{"compound": "CrMn₄Cu₂Al₅Si₆", "space_group": "P4mm", "method": "Meep, on r2SCAN", "extinction ratio of the wire-grid polariser at a wavelength of 365 nm [dB]": 58.2, "transmission of the wire grid at 365 nm [%]": 59}
{"compound": "TaNiB", "space_group": "Pnma", "method": "Meep, on r2SCAN", "extinction ratio of the wire-grid polariser at a wavelength of 365 nm [dB]": 34.9, "transmission of the wire grid at 365 nm [%]": 64}
{"compound": "Ir₂WO₆", "space_group": "P321", "method": "Meep, on r2SCAN+U with the gap of HSE06", "extinction ratio of the wire-grid polariser at a wavelength of 365 nm [dB]": 29.3, "transmission of the wire grid at 365 nm [%]": 65}
{"compound": "SrInGaAs₂", "space_group": "P6₃mc", "method": "Meep, on r2SCAN with the gap of HSE06", "extinction ratio of the wire-grid polariser at a wavelength of 365 nm [dB]": 60.9, "transmission of the wire grid at 365 nm [%]": 57}